Within PBE+D3, AlGa2In2P5 in R3m (remark: doubtful: it includes the strain energy of another functional's geometry) is found to have a formation energy of -0.37 eV atom⁻¹.

Within PBE+D3, AlGaInP3 in Imm2 (remark: doubtful: it includes the strain energy of another functional's geometry) is found to have a formation energy of -0.43 eV atom⁻¹.

Within LAK, Ni3PdGe4 in Pm (remark: doubtful: it includes the strain energy of another functional's geometry) is found to have a formation energy of -0.14 eV atom⁻¹.

Within SCAN, Au4C2Ge in R3m (remark: doubtful: it includes the strain energy of another functional's geometry) is found to have a formation energy of 1.14 eV atom⁻¹.

Within PET-OMAD-S (machine-learned potential), MoHfC in P3m1 is found to have a formation energy of -0.49 eV atom⁻¹.

Within GGA-PBEsol, a 2D sheet of BiPS3 is found to have a formation energy of -0.15 eV atom⁻¹.

Within MACE-MPA-0 (machine-learned potential), LiBaP in P-62m is found to have a formation energy of -0.84 eV atom⁻¹.

Within MACE-MPA-0 (machine-learned potential), Ti2ZrHfO8 in P2/m is found to have a formation energy of -3.23 eV atom⁻¹.

Ba2F3Cl in R3m was studied in GGA-PBEsol, where its formation energy equals -3.54 eV atom⁻¹.

ordered Ta0.75Nb0.25Si in Pmmm was studied in GGA-PBE, where its formation energy equals -0.09 eV atom⁻¹.

Within MACE-MPA-0 (machine-learned potential), Al2ScLuO6 in P4/mmm is found to have a formation energy of -3.16 eV atom⁻¹.

Within PBE+D3(BJ), Bi2O2Te in R-3m is found to have a formation energy of -0.69 eV atom⁻¹.

SrAg4SbBi in R3m was studied in SevenNet-0 (machine-learned potential), where its formation energy equals -0.29 eV atom⁻¹.

Within GGA-PBE, NbTaLiNaO6 in R3 (remark: doubtful: it includes the strain energy of another functional's geometry) is found to have a formation energy of -2.61 eV atom⁻¹.

Within PET-MAD-S 1.6 (machine-learned potential), stannite-type ZnCu2GeSe4 is found to have a formation energy of -0.44 eV atom⁻¹.

Within PW91, PdPtCl8 in Imm2 (remark: doubtful: it includes the strain energy of another functional's geometry) is found to have a formation energy of -0.33 eV atom⁻¹.

ordered Ge0.5Si0.5C in R3m was studied in BLYP, where its formation energy equals 0.08 eV atom⁻¹.

NbP4 in P4/mmm was studied in MACE-MPA-0 (machine-learned potential), where its formation energy equals -0.32 eV atom⁻¹.

Within r²SCAN, ordered HgSe0.2Te0.8 in Imm2 is found to have a formation energy of -0.20 eV atom⁻¹.

Within GGA-PBE, InY5N6 in C2/m (remark: doubtful: it includes the strain energy of another functional's geometry) is found to have a formation energy of -1.37 eV atom⁻¹.

Within rev-vdW-DF2, ZnSn3O4 in C2/m is found to have a formation energy of -1.29 eV atom⁻¹.

CoPt2NiV4 in Pm was studied in GGA-PBE, where its formation energy equals -0.28 eV atom⁻¹.

Na7GdIn4 in C2221 was studied in PBE+U, where its formation energy equals -0.09 eV atom⁻¹.

CuAuBrI in P3m1 was studied in PBE+D3(BJ), where its formation energy equals -0.15 eV atom⁻¹.